Calculated properties

RPBE + Boltzmann transport predicts that Al$_3$Os$_2$ (I4/mmm) (remark: the same calculation in r2SCAN missed its lab check) has a phonon-limited electrical resistivity along a at 673 K of 28.5 uOhm cm, a phonon-limited electrical resistivity along c at 673 K of 127 uOhm cm and an average electrical resistivity over crystal directions at 673 K, phonon scattering only of 38.5 uOhm cm.

CCSD(T) with measured sublimation enthalpies and rev-vdW-DF2's formation energy of the solid predicts that the reaction Ni(CH2CHCH2)2(g) + Si2H6(g) → NiSi2(s) + CH3CHCH2(g) + CH2CCH2(g) + 3 H2(g) has a reaction enthalpy at 298 K of -1.40 eV.

DFT (PBEsol) gives Be,O-codoped wurtzite Al$_{0.75}$Sc$_{0.25}$N with 8.33% of the cation sites occupied by Be and 8.33% of the anion sites by O (relaxed lattice parameters and positions (zero stress), one Al$_{32}$Sc$_{12}$Be$_4$N$_{44}$O$_4$ SQS, no configurational averaging) (remark: not checked against measurements) a lattice constant a of 3.223 Å and a lattice constant c of 4.940 Å.

PBE0-D3(BJ) gives the gas-phase reaction SiH3(OtBu) → SiH3(OH) + Me2C=CH2 a magnitude of the imaginary frequency at the transition state of 1301 cm^-1, a r‡(C···H), breaking of 1.249 Å, a r‡(O···C), breaking of 2.182 Å and a R$_{TS}$(O-H) for bond formation of 1.414 Å.

r²SCAN-D4//ωB97X-D3(BJ) predicts that the gas-phase dissociation NiCpH → NiCp + H (remark: not checked against measurements) has a bond strength (BDE, 0 K) of 3.13 eV.

PBEsol with a finer k-mesh on r²SCAN+rVV10 geometries gives a shorted metal-insulator-metal capacitor with VN(110) electrodes and a wurtzite AlN(0001) dielectric (sharp-interface monodomain model, 8 cation planes, VN (NaCl prototype, Fm-3m) strained to the film's in-plane cell) (remark: the same calculation in HSE06 missed its lab check; the electrode is strained by up to 7.3%; an electrode reconstructed) an electron SBH at the interface on the tail side of the polarization vector of 2.54 eV, an electron Schottky barrier height with polarization pointing toward the interface of 2.08 eV, a p-type SBH (polarization away from the interface) of 1.67 eV and a depth of the valence-band maximum below the electrode Fermi level (P toward the interface) of 2.13 eV.

r²SCAN on r²SCAN+rVV10 geometries gives a C atom (in a molecule with no bond to the surface; bonded to 2 O and C) of intact adsorbed CF3COOH on amorphous Al$_2$O$_3$ bearing 7.2 OH groups per square nanometer (0.90 nm⁻² coverage) (remark: one small patch, and a learned potential made the glass; the surface is metastable, as it has a lower form; at best metastable, as a reacted form is lower; less sure, as electrons probably drifted into a level that the hole pulls down) a net Bader charge of the core-ionized carbon atom, core-hole charge included of 0.60 e and a screening electrons gained by the adsorbate with the core hole (Bader count, which overstates charge transfer) of 0.26.

r²SCAN+rVV10 predicts that a 180° wall with an (010) wall plane in the polar o-phase (Pca2_1) of Hf$_{0.5}$Zr$_{0.5}$O$_2$ (with the tetragonal pattern reversed and the polar layers shifted by half a cell, cations ordered in planes that alternate along c) (remark: not checked against measurements) has a γ$_{DW}$ of 376.4 mJ/m², an E$_m$ of the whole wall for one step, with O retained in its cation tetrahedron of 333.9 mJ/m², a cross-wall polarization change (O staying in its cation tetrahedron) of 107.8 μC/cm2 and an expansion across the domain wall of 5 pm.